Simulation summary

Calculations on gaseous W(CO)(NH3)⁻ (quartet, anion of: ammine(carbonyl)tungsten) with r²SCAN-D4//ωB97X-D3(BJ) yield an electronic energy of the sextet relative to the quartet of 0.43 eV. With r²SCAN+rVV10, we obtain for the reaction HfI4 → HfI3* + I* at a full inhibitor layer of pyridine (bound by pyridine → pyridine*; 2.5 per nm²), less one molecule per cell, on pristine Ru(0001) (1.57 nm² of surface per supercell) (remark: other bonds change too; the inhibitors move aside, over an unknown barrier) a Bader charge of the reacting Ru atom at the transition state of 0.01 e, a Bader charge of the reacting Hf atom at the transition state of 1.68 e and a Bader charge of the reacting I atom at the transition state of -0.36 e. With PBE0-D3(BJ) on r²SCAN+rVV10 geometries, we obtain for one Ar atom in Nb<sub>2</sub>O<sub>5</sub> (amorphous) (remark: not checked against measurements; a learned potential made the glass; in some cells the top is approximate, as no saddle converged) a barrier to permeation (highest point of the easiest path through the glass, relative to the free gas, median over 5 cells) of 2.32 eV and a barrier to diffusion (highest point of the easiest path through the glass, relative to the lowest site, median over 5 cells) of 1.97 eV. With r²SCAN+rVV10, we obtain for a single Co adatom on suspended graphene with a Stone–Wales (55-77) defect (at the highest point of the minimum-energy path through the sheet) a distance from the sheet's mid-plane of 0.93 Å, a Bader charge of Co of 0.72 e, a Hirshfeld moment of Co of 0.05 μB, a net spin moment of 1 μB, a shortest Co-C distance of 1.80 Å and a deformation energy of the sheet of 6.69 eV. With transition-state theory on HSE06-D3(BJ)//r²SCAN+rVV10, we obtain for the reaction O-H* + HfCl4 → O-HfCl3* + HCl on hydroxylated hexagonal La<sub>2</sub>O<sub>3</sub>(0001) (10.0 OH/nm²) (1.20 nm² slab cell, gas phase at 10 Pa) (remark: r2SCAN+rVV10 missed its lab check on sticking probabilities; a higher saddle may lie on the way; includes a rearrangement of the surface; other bonds change too; the saddle may be that of another motion; the slab has a lower form; the surface has many forms, and lower ones may exist; with estimated vibrations) a Arrhenius activation energy of the reaction from the adsorbed state (250 °C) of 1.43 eV and a log10 of the rate constant of the reaction from the adsorbed state in s⁻¹ (250 °C) of -0.9. With r²SCAN-D4//ωB97X-D3(BJ), we obtain for the gas-phase insertion Pt(CH3)3Cp + SiH2 → Pt(SiH2CH3)(CH3)2Cp (remark: the same calculation in ωB97M-V missed its lab check on activation energies) an activation enthalpy at 298 K (from separated reactants, singlet path) of -29.9 kJ/mol. With rev-vdW-DF2//r²SCAN+rVV10, we obtain for tetrakis(dimethylamido)hafnium adsorbed on a full inhibitor layer of butanal (bound by butanal → C4H7O* + ½ H2; 4.0 per nm²), less one molecule per cell, on bare W(110) (1.48 nm² cell) (remark: not checked against measurements) a molecular adsorption energy (negative if bound) of -0.93 eV. Calculations on an O atom (bonded to 4 In at 2.12 to 2.28 Å) in amorphous indium-zinc oxide (1:1 In:Zn) (undefected host, quenched structure no. 4) with LAK on r²SCAN geometries (remark: such values missed their lab check; a learned potential made the glass) yield a quadrupole coupling C_Q of ¹⁷O of 1.31 MHz.